Calculated properties

r²SCAN+rVV10 gives ZrSnSi2Se6 in Pc a mass per unit volume of 5.01 g cm⁻³, an energy above the convex hull of competing phases of 68 meV atom⁻¹ and an E_coh per atom of 4.26 eV/atom. r²SCAN predicts that TiPdSb in F-43m has an electron velocity at the Fermi level of 1.26 10⁵ m/s. HSE06+D3, of the electrons alone, at long wavelengths gives Cu₂ZnTiTe₄ in I-42m, No. 121 an optical birefringence of 0.095 and a refractive index of 3.251. vdW-DF-cx predicts that Ca4Zn2Te3 in P-3m1 has a mean atomic volume of 28.1 Å³/atom. r²SCAN+rVV10 predicts that the (310) surface of Ag3TaTe4 in P-43m (remark: may be polar) has a surface energy per unit area of 0.54 J m⁻². GGA-PBEsol gives the Nb₅TcNi₂B₆ (10-1) surface in Cm, No. 8 (non-spin-polarized) a surface energy per unit area of 3.72 J m⁻². r²SCAN predicts that Y₅Bi₃O₁₂ in I2₁3, No. 199 has an E_form of -2.86 eV/atom. r²SCAN gives Sc₃CdN in Pm-3m, No. 221 a mean atomic volume of 17.7 Å³/atom. r²SCAN gives Co7ZnB4 in Cmmm a shear modulus of elasticity of 119 GPa and a Young's modulus E of 308 GPa. HSE06 gives Ga₄SnO₈ in C2/m, No. 12 a calculated direct gap E_g^dir of 4.08 eV. HSE06 gives Mg5Al6O14 in R3 a calculated energy gap of 6.82 eV. r²SCANh gives CsLu4Ga3Hf2O15 in P3 a high-frequency dielectric constant ε_∞ of 3.23, a lowest optical phonon frequency ω_opt(Γ) of 28 cm⁻¹ and a maximum phonon frequency ω_max at Γ (with NAC) of 721 cm⁻¹. r²SCAN gives Ni₃GaTe₂ in P6₃/mmc, No. 194 an intraband plasma energy at the r2SCAN level of 4.88 eV, a ρ(300 K) for 8 nm × 8 nm wire from r2SCAN of 31.3 μΩ·cm, a ρ_ph(77 K) from Ziman's formula with r2SCAN of 3.69 μΩ·cm, a Drude relaxation time at 300 K (r2SCAN) of 10.2 fs, a r2SCAN phonon-limited TCR at 300 K of 0.352 % per K and an electrical resistivity anisotropy ratio (max/min) of 1.57. Boltzmann equation in the hybrid HSE06 predicts that Y3ScO6 in R-3 has a κ_C/(κ_P + κ_C) at 300 K (phonon BTE, HSE06) of 4.13 %, a maximum-to-minimum directional phonon thermal conductivity ratio at 300 K from HSE06 of 1.1, a smallest principal value of the lattice thermal conductivity tensor at 300 K (HSE06) of 11.4 W m⁻¹ K⁻¹, a mean fractional phonon linewidth ⟨Γ/ω⟩ at T = 300 K from HSE06 of 1.5 % and an average lattice thermal conductivity at 300 K from the Boltzmann transport equation (HSE06) of 12.20 W m⁻¹ K⁻¹. r²SCAN+U predicts that CuZnO₂ in P-4m2, No. 115 has a mean atomic volume of 10.9 Å³/atom. r²SCAN gives Hf₂Zr₆Ta₂O₂₁ in Ima2, No. 46 a magnetic moment of 0.00 Bohr magnetons per atom. In the lab, SnS (orthorhombic, Pnma) shows a smallest direct gap of 1.3 eV (bulk). HSE06 gives SnS in P41212 a calculated direct gap E_g^dir of 1.48 eV. strained cells' levels (r²SCAN, without spin-orbit coupling) gives GaAs a deformation potential constant E_1 for electrons of 9.1 eV. r²SCAN+rVV10 gives Bi₃TaO₇ in C222₁, No. 20 an E_form of -1.95 eV/atom. r²SCAN+rVV10 predicts that BiInO₂ in Cmcm, No. 63 has a calculated energy gap of 0.00 eV. GGA-PBEsol gives Sc5MgB4N4 in R-3m an electron-phonon resistivity at 300 K of 29.7 μΩ·cm. r²SCAN predicts that K₅Co₈S₁₀ in P1, No. 1 has a shear modulus of elasticity of 17 GPa and a Young's modulus E of 45 GPa. Measurements on GeO2 (rutile, P42/mnm) find an optical gap of 5.35 eV (direct-allowed transition) and a band gap of 4.68 eV. r²SCAN gives GeO₂ in I-42d, No. 122 a calculated direct gap E_g^dir of 4.81 eV and a calculated E_g^SOC of 4.56 eV. r²SCAN predicts that AlAsO₄ in Cmmm, No. 65 (temperature: 300) has a lattice thermal conductivity along the most conductive direction at 300 K (BTE, r2SCAN) of 69.25 W m⁻¹ K⁻¹, an average lattice thermal conductivity κ_L at 300 K without isotope scattering (Boltzmann transport equation, r2SCAN) of 49.05 W m⁻¹ K⁻¹, a four-phonon contribution to the total scattering rate of heat-carrying phonons at 300 K (BTE, r2SCAN) of 3.4 %, a phonon mean-free-path at a normalised accumulated thermal conductivity of 0.5 at 300 K (Peierls–Boltzmann equation, r²SCAN) of 67.3 nm, an a-axis lattice thermal conductivity at 300 K (r2SCAN, phonon BTE) of 25.66 W m⁻¹ K⁻¹ and a lattice thermal conductivity along the b axis at 300 K (BTE, r2SCAN) of 51.95 W m⁻¹ K⁻¹.